Simulation summary

1. BaAg2GeSe2S2 (C2): r2SCAN+rVV10 (remark: without LO-TO splitting) highest zone-center phonon frequency 379 cm-1
2. monoclinic samarium hydroxide sulfate (P2₁/c): r2SCAN (remark: without LO-TO splitting) highest zone-center phonon frequency 3684 cm-1
3. orthorhombic VCa₂N₃ (Cmce): r2SCAN (remark: has imaginary modes; without LO-TO splitting) highest zone-center phonon frequency 997 cm-1
4. orthorhombic Ca₂SrTe₃ (Immm): r2SCAN+rVV10 (remark: without LO-TO splitting) highest zone-center phonon frequency 184 cm-1
5. Sr2NiN2 (I4/mmm): r2SCAN (remark: without LO-TO splitting) highest zone-center phonon frequency 742 cm-1
6. tetragonal vanadium mononitride (I4₁md): r2SCAN (remark: without LO-TO splitting) highest zone-center phonon frequency 687 cm-1
7. LiGa(SeO3)2 (I-42d): r2SCAN (remark: without LO-TO splitting) highest zone-center phonon frequency 853 cm-1
8. tetragonal Bi₂YO₄F (P4/mmm): r2SCAN (remark: has imaginary modes; without LO-TO splitting) highest zone-center phonon frequency 563 cm-1
9. orthorhombic CaBa₃Si₂ (Ibam): r2SCAN (remark: without LO-TO splitting) highest zone-center phonon frequency 229 cm-1
10. monoclinic V₂TiSe₄ (C2/m): r2SCAN (remark: without LO-TO splitting) highest zone-center phonon frequency 263 cm-1
11. In3GaO6 (Ia-3): r2SCAN (remark: without LO-TO splitting) highest zone-center phonon frequency 643 cm-1
12. trigonal HgAsO₃ (P-31m): r2SCAN (remark: without LO-TO splitting) highest zone-center phonon frequency 744 cm-1
13. BaMoO3 (C2221): r2SCAN+U (remark: without LO-TO splitting) highest zone-center phonon frequency 710 cm-1
14. tetragonal Cu₅La₅O₁₃ (P4/m): r2SCAN (remark: has imaginary modes; without LO-TO splitting) highest zone-center phonon frequency 606 cm-1
15. orthorhombic PtScSi (Pnma): r2SCAN (remark: without LO-TO splitting) highest zone-center phonon frequency 380 cm-1
16. rhombohedral MgBa₂C₆O₆N₆ (R-3): r2SCAN (remark: without LO-TO splitting) highest zone-center phonon frequency 1569 cm-1